* Ce3Ga3Ge2O10S3 (P-62c, no. 190): r2SCAN spin magnetic moment μS on the cerium atom 0.94 Bohr magnetons
* CeClO4W (Pc, no. 7): HSEsol spin magnetic moment μS on the cerium atom 0.95 Bohr magnetons
* CeAl2 (Fd-3m): PBE spin magnetic moment μS on the cerium atom 0.74 Bohr magnetons [observed: ordered moment 0.8 μB (for Ce, approximate amplitude of sinusoidally modulated moment (spin density wave))]
* A-type Ce2O3: MS2 spin magnetic moment μS on the cerium atom 0.89 Bohr magnetons
* Al3CeNi2 (P6/mmm, no. 191): revPBE+D3 spin magnetic moment μS on the cerium atom 0.00 Bohr magnetons
* rock-salt CeN: revPBE+D3 spin magnetic moment μS on the cerium atom 0.18 Bohr magnetons
* tetragonal C2Ce: r2SCAN spin magnetic moment μS on the cerium atom 0.77 Bohr magnetons [observed: ordered moment 1.74 μB (tetragonal, for Ce, 4.2 K)]